{"compound": "hydroxylated (101) face of α-cristobalite SiO2 with 4.9 OH nm⁻² present as single silanols", "system": "band of the C-C stretch of CH bonded to two C and Ru (mixed with the skeletal bend at CH bonded to two C and Ru; bend of CH bonded to two C and Ru; the lower in wavenumber of 2 such; one mode per cell) at the reacting site after the step Ru(chd)(CO)3 → Ru(chd)(CO)2* + CO (chd = 1,3-cyclohexadiene), cell covering 1.6 square nanometres", "method": "rev-vdW-DF2", "remark": "not checked against measurements; the product may have lower forms", "absolute IR intensity A per cell (E-field perpendicular to the surface) [km/mol]": 0.9}